DFT results

According to PET-MAD-S 1.6 (machine-learned potential), YAlO3 (R-3c) (+1% biaxial strain in the (0001) plane) has a lowest Γ-point phonon frequency excluding acoustic modes (imaginary reported as negative) of 14.37 cm^-1. According to EAM (force field), Ni2PtCo (Cmmm, #65) has a lowest Γ-point phonon frequency excluding acoustic modes (imaginary reported as negative) of 88.48 cm^-1. According to LDA, w-AlN (-1.6% equibiaxial strain in (0001)) has a lowest Γ-point phonon frequency excluding acoustic modes (imaginary reported as negative) of 231.1 cm^-1. At the revPBE level, RbOH (Cmcm) (-1% biaxial strain in the (001) plane) (remark: doubtful: it relaxed to a cell whose proportions differ from the given one's by over 8%) shows a lowest Γ-point phonon frequency excluding acoustic modes (imaginary reported as negative) of 55.93 cm^-1. According to LDA, Sn2CdPbS4 (C2/m, #12) has a lowest Γ-point phonon frequency excluding acoustic modes (imaginary reported as negative) of 58.96 cm^-1. At the PET-OMat-S (machine-learned potential) level, α-AlLiO2 (ε_[0001] = +0.5%, uniaxial) shows a lowest Γ-point phonon frequency excluding acoustic modes (imaginary reported as negative) of 220.4 cm^-1. At the PET-OMAD-S+D3(BJ) (machine-learned potential) level, Al3B3N4As2 (P3m1, #156) shows a lowest Γ-point phonon frequency excluding acoustic modes (imaginary reported as negative) of -110.3 cm^-1. According to MACE-MPA-0 (machine-learned potential), LaLu2AlO6 (Pmn21) has a lowest Γ-point phonon frequency excluding acoustic modes (imaginary reported as negative) of 38.08 cm^-1. According to PET-OMat-S (machine-learned potential), ReMnS4 (P2/m, #10) has a lowest Γ-point phonon frequency excluding acoustic modes (imaginary reported as negative) of 154.6 cm^-1. According to GGA-PBEsol, Ca3P2 (P-3m1, #164) (ε_[11-20] = -2%, uniaxial) has a lowest Γ-point phonon frequency excluding acoustic modes (imaginary reported as negative) of 138.7 cm^-1, an average electronic part of the relative permittivity of 7.596 and a static refractive index n(0) averaged over directions of 2.756. At the LDA level, Na2O (Fm-3m) (-1.2% uniaxial strain along [111]) shows a lowest Γ-point phonon frequency excluding acoustic modes (imaginary reported as negative) of 253.6 cm^-1, an average electronic part of the relative permittivity of 3.124 and a static refractive index n(0) averaged over directions of 1.767. At the r²SCAN level, CsNaHI (P4mm) shows a lowest Γ-point phonon frequency excluding acoustic modes (imaginary reported as negative) of 32.75 cm^-1. According to SevenNet-0 (machine-learned potential), CsIF2 (R-3m, #166) has a lowest Γ-point phonon frequency excluding acoustic modes (imaginary reported as negative) of 51.65 cm^-1. At the EAM (force field) level, Ni2AuAg (Pmm2) shows a lowest Γ-point phonon frequency excluding acoustic modes (imaginary reported as negative) of 67.96 cm^-1. According to GGA-PBEsol, cubic Laves phase Al2La (3 GPa) has a lowest Γ-point phonon frequency excluding acoustic modes (imaginary reported as negative) of 110.6 cm^-1. According to GGA-PBE, Na3PO4 (I-42m, #121) has a lowest Γ-point phonon frequency excluding acoustic modes (imaginary reported as negative) of 132.3 cm^-1.